Crystal & System & Functional & Remark & Core-level Ru 3d5/2 binding-energy shift (relative to the substrate's own line) [eV] & Initial-state part of the Ru 3d5/2 shift (relative to the substrate's own line) [eV] & Final-state (screening) part of the Ru 3d5/2 shift (relative to the substrate's own line) [eV] \\
\hline
pristine RuAl(110) & surface Ru atom (bonded to H, 6 Al and 4 Ru, and to C of the adsorbate; 0.1 Å above the adsorbate-free surface's top heavy atom) beside intact adsorbed CoCp2, surface coverage 1.00 nm⁻² & r2SCAN ΔSCF on r2SCAN+rVV10 geometries & its lab check passed, but had no case like this; partly dissociated, with a bond stretched by over 18%; may be in another magnetic state; at best metastable, as a reacted form is lower & 0.21 & 0.22 & -0.01 \\